When the reaction in which HO₂⁻ in water oxidizes the silicon–silicon bond of the Si model cluster Si(OH)₃-Si(SiH₃)₃ (stepwise oxidation mechanism, 3 additional explicit waters, etchant concentration 1 mol/L) is calculated with r²SCAN-D4/SMD//B3LYP-D4 (remark: this method missed its lab check), the reactant-complex free energy at 25 °C, referenced to the free reactants is -29.5 kJ mol⁻¹, the activation free energy ΔG‡ from the isolated reactants to TS1 at 25 °C (H transfer with formation of the Si-O bond) is 15.3 kJ mol⁻¹, the ΔG of the adduct intermediate with respect to the separate reactants at 25 °C is -7.2 kJ mol⁻¹, the ΔG(25 °C) for separated reactants → TS2 (Si–Si and O–O cleavage with Si–O formation and H transfer) is -20.6 kJ mol⁻¹ and the ΔG of the product complex vs. separated reactants (25 °C) is -516.9 kJ mol⁻¹. When a Zn atom (bonded to 4 O at 1.84 to 2.07 Å) in a-InZnO (In:Zn = 1:5) (pristine structure from quench run 3) is calculated with LAK on r²SCAN geometries (remark: such values missed their lab check; a learned potential made the glass), the QCC C_Q for Zn-67 is 33.5 MHz. When a vacancy of O at the 180° domain wall on (010) in polar orthorhombic (Pca21) HfO2 (with the tetragonal pattern kept and the polar layers in register, at -1% biaxial strain across the polar axis, charge 0, defect at (0.25, 0.25, 0.25) of the non-polar parent's cell, 4-fold O site, one defect per 53 Å² of wall, wall moving with oxygen staying in its cation tetrahedron) is calculated with LDA on r²SCAN+rVV10 geometries (remark: not checked against measurements; may be far too low, as this method favours a form midway through the step), the activation energy of the single wall step that crosses the defect, taken in the easier direction is 0.093 eV, the E_b (wall step through the defect, harder direction) is 0.191 eV and the DW migration barrier, defect-free, same wall area is 0.128 eV. When a single Co adatom on the Ta(110) surface whose outermost layer is one-quarter Pd is calculated with transition-state theory on PBEsol with r²SCAN+rVV10's prefactor (remark: not checked against measurements; functionals disagree on its spin; the added element's arrangement is assumed; the prefactor is assumed, and may be tenfold off), the exchange rate per path with a surface atom at 25 °C is 17 s⁻¹, the exchange rate per path with a surface atom at 100 °C is 3200 s⁻¹, the exchange rate per path with a surface atom at 250 °C is 1.3e+06 s⁻¹ and the exchange rate per path with a surface atom at 400 °C is 3.5e+07 s⁻¹. We ran RPBE//rev-vdW-DF2 on the reaction AlI* → Al* + I* on Al-terminated Al3Ta(110) precovered with 17.2 Al per nm² (surface cell area 1.4 nm²) (remark: the surface itself rearranges; the clean surface's value is doubtful) and found that its coverage-induced shift of the transition-state energy from its clean-surface value, both relative to the gas phase is 0.29 eV. We ran harmonic transition-state theory on rev-vdW-DF2 on the reaction Co(CH3N(CH3)CH2CHN(CH3)CH3)Cl* → CoCl* + CH3N(CH3)CH2CHN(CH3)CH3* on Co(0001) (remark: this method missed its lab check on barriers; an earlier saddle may be higher) and found that its log10(k_f/s⁻¹) at 200 °C is 5.3, its log10(k_f/s⁻¹) at 300 °C is 6.7 and its log10(k_f/s⁻¹) at 400 °C is 7.7. We ran HSE06-D3//r²SCAN+rVV10 on adsorption structure of O₂ on bare, non-hydroxylated m-WO₃(001) (molecularly adsorbed at 0.92 per nm²) (remark: not checked against measurements) and found that its adsorption energy, defined as E(adsorbate/surface) − E(surface) − E(free adsorbate) is -0.19 eV. We ran HISS on a Se-on-O substitution in bixbyite indium oxide (total magnetization (μB): 0 for q = +6, 1 for q = +5) (remark: it has rearranged away from the named sites; one charge is never the lowest (negative U); an unsure charge correction; such values missed their lab check) and found that its relaxation energy in charge state +6, from the equilibrium geometry of charge state +5 is 2.95 eV. When an O atom (bonded to 1 In, 1 Ga and 2 Zn; 3.87 Å from the defect) at an O vacancy (charge +2; the missing O was bonded to 4 In; nearest metals In at 2.3 Å, In at 2.4 Å, In at 2.4 Å, Zn at 2.8 Å and In at 3.3 Å) in amorphous mixed oxide of indium, gallium and zinc in the atomic proportions 1:1:2 is calculated with HSE06 on r²SCAN geometries (remark: such values missed their lab check; a learned potential made the glass; includes a lasting rearrangement of the glass), the nuclear quadrupole coupling constant C_Q of ¹⁷O is 3.14 MHz. When the pre-reactive complex of the abstraction TiI₄ + GeH₃ → TiI₃ + GeH₃I in the gas phase (doublet state) is calculated with PBE0-D3(BJ)//ωB97X-D3(BJ) (remark: not checked against measurements), the enthalpy relative to the separated reactants at 298 K is -8.4 kJ mol⁻¹. We ran r²SCAN+rVV10 on the reaction AlCl3(g) → AlCl2* + Cl* (dissociative adsorption; AlCl2 goes to the N rest atom and Cl to the Al adatom) at an adatom and the nearest rest atom (bare Al and bare N) on clean 2×2-reconstructed AlN(000-1) with aluminum adatoms (1.00 nm² supercell) (remark: this method missed its lab check on barriers) and found that its energy barrier relative to the adsorbed reactants is 0.57 eV, its E(TS) − E(separated reactants) is -4.80 eV and its backward energy barrier is 1.30 eV. When an O atom (neighbours Zn at 1.95 Å (which has 4 O), Zn at 2.02 Å (5 O), Zn at 2.11 Å (5 O), In at 2.19 Å (5 O)) in amorphous mixed oxide of indium, gallium and zinc in the atomic proportions 2:1:3 (pristine structure from quench run 2, 1 eV line broadening, absolute energy scale set by the measured peak of ZnO) is calculated with r²SCAN with a full core hole (remark: such values missed their lab check; a learned potential made the glass), the onset energy of the oxygen K-edge NEXAFS spectrum at the 0.25 Mb level is 531.94 eV, the centre of gravity of the oxygen K-edge X-ray absorption spectrum over 528–548 eV is 538.58 eV, the photon energy of the 1st of 2 absorption maxima at the oxygen K edge is 534.7 eV and the energy of the 2nd of 2 maxima in the oxygen K-edge X-ray absorption spectrum is 546.8 eV. When the reaction S-S + HBr → S-Br + H-S of one molecule with one S-S bond in GeS₂ (amorphous) (single S–S bond (2.05 Å) chosen for a low TS energy, attacked S with 1 S and 1 Ge neighbours, leaving S with 1 S and 1 Ge neighbours at an angle of 101° to the bond) is calculated with PBE0-D3(BJ) on r²SCAN+rVV10 geometries (remark: a learned potential made the glass), the computed E_LUMO − E_HOMO at Γ for the starting cell without the molecule is 2.79 eV, the computed E_g(Γ) of the cell in the reactant complex is 2.81 eV and the computed E_g (supercell, Γ, product state) is 2.76 eV. When the second intermediate in the aqueous cleavage of the Ge-O bond of Ge(OH)F2-OSiH3 (a cluster model of SiGe's oxide) by HF2⁻ (3 further explicit waters, etchant at 1 mol/L, associative path; at this point: adduct) is calculated with B3LYP-D4/C-PCM, the d(Ge–O) for the bond to the leaving group is 1.893 Å. When an O atom (bonded to 3 In and 1 Zn; to 3 In without the defect; 3.51 Å from the defect) at interstitial H (charge +1; as a hydroxyl; nearest metals Zn at 2.3 Å, In at 2.5 Å, In at 2.6 Å, In at 2.8 Å and In at 2.9 Å) in a-InZnO (In:Zn = 1:2) is calculated with r²SCAN (remark: such values missed their lab check; a learned potential made the glass), the nuclear quadrupole coupling constant C_Q of ¹⁷O is 3.64 MHz and the EFG asymmetry parameter η is 0.51. When the removal of one surface atom as TiCl4(g) on bare tetragonal SrTiO₃(001), TiO₂-ended, after 7.4 O per nm² were each replaced by 2 Cl (1.21 nm² surface cell) is calculated with r²SCAN+rVV10 (remark: not checked against measurements; a rebuilt layer, which a real surface needn't reach; an upper bound), the energy required for removal at the least strongly held site found, any ligands being taken from the surface is 1.87 eV. We ran rev-vdW-DF2 on the band of the N-C stretch of CH2 bonded to C and N (mixed with the C-C stretch of CH3 bonded to C; rock of CH3 bonded to C; the lower in wavenumber of 2 such; one mode per cell) at the reacting site before the step N-Hf(NH2)(NEtMe)2* + NH3 → N-Hf(NH2)2(NEtMe)* + HNEtMe (earlier: Hf(NEtMe)4 binds at N-H and loses NEtMe as HNEtMe, then NH3 replaces the grafted group's NEtMe with NH2, releasing HNEtMe) on β-Si₃N₄(0001) with 6.0 NH₂/nm² and 6.0 NH/nm² (cell area 1.5 nm²) (remark: such values missed their lab check in r2SCAN+rVV10) and found that its harmonic vibrational wavenumber ν̃ is 874 cm^-1. We ran LAK on r²SCAN geometries on a Zn atom (bonded to 4 O; 3.39 Å from the defect) at an O vacancy holding one H (charge -1; as H on metal; the missing O was bonded to 1 In and 2 Ga; nearest metals In at 1.8 Å, Ga at 1.8 Å, Ga at 2.4 Å, Zn at 2.8 Å and In at 2.9 Å) in amorphous mixed oxide of indium, gallium and zinc in the atomic proportions 2:3:1 (remark: such values missed their lab check; a learned potential made the glass; metals trap two of the electrons, and in HSE06 such forms are almost never as stable as charge +1; the sign means little, as η is near 1) and found that its QCC C_Q for Zn-67 is -18.8 MHz. When the reaction AlH(acac)* → Al(acac)* + H* on Al/Ru-terminated RuAl(110) (acac: acetylacetonate) is calculated with harmonic transition-state theory on optB88-vdW//rev-vdW-DF2 (remark: the same calculation in rev-vdW-DF2 missed its lab check on barriers), the log10(k_f/s⁻¹) at 200 °C is 10.9, the log10(k_f/s⁻¹) at 300 °C is 11.4 and the log10(k_f/s⁻¹) at 400 °C is 11.7. We ran rev-vdW-DF2 on the conversion of Ta(NH)I₄* + H* to Ta(NH)I₃* + HI* on the N termination of ε-TaN(10-11) (remark: this method puts whole depositions too far uphill; a pose with a barely broken bond is lower) and found that its reaction energy at infinite separation of the adsorbed species is 2.19 eV. When an Al-on-Si substitution neighboring a Mg-on-Si substitution in 4H-silicon carbide (P6₃mc, No. 186) (4H polytype, charge 0, spin 3/2, on the hexagonal site of Si and the quasi-cubic site of Si, about Cs symmetry, nucleus: Al with 4 C at 1.96 to 1.99 Å, part of the defect, 1.96 Å from the atom with the most spin) is calculated with HSE (remark: the isotropic part lacks core polarization), the ²⁷Al isotropic hyperfine coupling constant is -8.97 MHz and the ²⁷Al dipolar hyperfine coupling b (A_∥ = a_iso + 2b) is 1.11 MHz. We ran r²SCAN on a Ni_Al substitutional defect at the Σ3 (112)[1-10] symmetric tilt GB in Al₃Sc (L1_2) (energetically preferred site, 1.64 nm² of boundary area per solute atom) and found that its d_min(Ni-Al) at the Ni solute is 2.51 Å, its d_min(Ni-Sc) at the Ni solute is 2.74 Å, its q_Bader of the Ni solute is -1.60 e and its Voronoi volume of the Ni solute is 14.7 Å^3. When a N-on-As substitution neighboring H in an interstitial position in cubic gallium arsenide (charge 0, spin 1/2, about C3v symmetry, nucleus: Ga with 1 H at 2.19 Å and 3 As at 2.43 Å, with the most spin) is calculated with r²SCAN on HSE06 geometries, the Voronoi atomic spin population ρ is 0.305 electrons. When the entrance-channel complex of the protolysis RhCl₃(g) + (CH₃)₃CNH₂(g) → Rh((CH₃)₃CNH)Cl₂(g) + HCl(g) (total electron spin 0) is calculated with ωB97X-D3(BJ), the d(H–Cl) for the bond formed by the reaction is 2.63 Å and the MBO(H–Cl) for the bond formed during the reaction is 0.03.